compound; space group; functional; result
CsRb4H5; Immm; r2SCAN+rVV10; electron effective mass 0.67 m_0
AgZrVO5; C2/c; DFT-r2SCAN; "ΔE_hull 37 meV/atom; cohesive energy (E_coh) 5.95 eV atom⁻¹; ρ 4.75 g/cc"
EuO(NO3); Aem2; DFT-HSE06; calculated direct band gap 3.05 eV
monoclinic K₂LiMn(CO₃)(PO₄); No. 11; r2SCAN+U; "magnitude of the Li quadrupole coupling constant 0.461 MHz; highest NQR transition frequency for Li 0.237 MHz; electric field gradient (EFG) V_zz at manganese nuclei -0.95 ×10²¹ V/m²; Mn-site field-gradient asymmetry parameter 0.35; magnitude of the Mn quadrupole coupling constant 7.59 MHz; highest NQR transition frequency for Mn 2.22 MHz"
orthorhombic LaRh₅P₃; No. 63; DFT-r2SCAN; ρ × λ (worst axis) 73.7 ×10⁻¹⁶ Ω m²
orthorhombic BaCa₂PdO₅; No. 71; DFT-HSE06; "calculated direct band gap 1.52 eV; calculated SOC-corrected band gap 1.29 eV; calculated spin-orbit-corrected direct band-gap energy 1.54 eV"
Pd8Sn2Se; C2/m; DFT-r2SCAN; "ε_2^inter(0.5 eV) 50; ε_2^inter(0.75 eV) 36; ε_2^inter(1 eV) 33; ε_2^inter(1.25 eV) 29; ε_2^inter(1.5 eV) 27; ε_2^inter(2 eV) 19"
tetragonal La₂YMgCo; No. 123; DFT-r2SCAN; electronic density of states at the Fermi level N(E_F) 1.40 per eV per atom
monoclinic NaTl₂CeBr₆; No. 14; r2SCAN+U; "electron occupation of the 4p subshell per bromine atom 5.4; band center ε_4p − E_VBM of occupied Br states -2.27 eV"
SrFeF4; C2/c; r2SCAN+U; T_CW -0.75 K
orthorhombic La₂Au; No. 62; DFT-r2SCAN; B_0 46 GPa
CuMg5Ni2O8; P4/mmm; r2SCAN+U; formation energy per atom -2.30 eV atom⁻¹